Simulation summary

Within GGA-PBEsol, the 4-formula-unit perovskite SrTiO₃ cell containing 1 Al and 1 Ta in place of Ti atoms (lowest-energy configuration found, zero stress, space group P4/m, pseudocubic axes with a ≤ b ≤ c) (remark: the same calculation in PBEsol on the r2SCAN+rVV10 structure missed its lab check) is found to have an ion-clamped dielectric constant in the a direction of 5.28, an electronic dielectric constant ε_∞ along b of 5.28 and a cc component of the high-frequency dielectric tensor ε_∞ of 5.42.